Computed values

We ran r²SCAN on YNiSn(10-10) (P-62m) (18.7 Å thick film) and found that its work function is 3.26 eV.
When NaBTiO4(100) (I-4) (4.9 Å thick film) is calculated with HSE06, the electron affinity is 0.96 eV.
We ran MACE-MPA-0 (machine-learned potential) on Sc substituting for Hf in HfPdSn (P63mc) (1 in 12) and found that its substitution energy is -0.55 eV.
We ran r²SCAN on the (100) facet of FeSO4 (ferrous sulfate) (Pmn21) (8.9 Å thick film) (remark: not the ground state; doubtful: the result may have an error that comes from the set-up or the analysis) and found that its largest spin moment on one atom is 3.531 μB.
We ran r²SCAN+rVV10 on Zn_Cu in Ca4Cu (Cc) (sublattice concentration 1/6) and found that its substitution energy is -0.46 eV.
When Ti2WMoC4 (R3m) is calculated with HSE06, the calculated band gap is 0.00 eV.
We ran PBEsol on Ba2AuP (Fm-3m) and found that its mean electron effective mass is 0.13 m_e.
We ran PBEsol on TiAu3Zn3 (R-3) and found that its transverse speed of sound in a polycrystal is 1.833 km/s and its elastic Debye temperature is 241.5 K.
We ran HSE06 on BaCaPb(101) (P4/nmm) (17.8 Å thick film) and found that its ionization energy is 3.80 eV.
We ran LDA on ScZnSn(010) (Pnma) (8.6 Å thick film) and found that its calculated band gap is 0.00 eV.
When the (010) surface of TaPt5 (C2/m) (7.8 Å film) is calculated with r²SCAN, the surface energy is 2.42 J/m2.
When TiTa2NbC4 (I-4m2) is calculated with PET-OMat-S (machine-learned potential), the volume is 11.1 Å³/atom.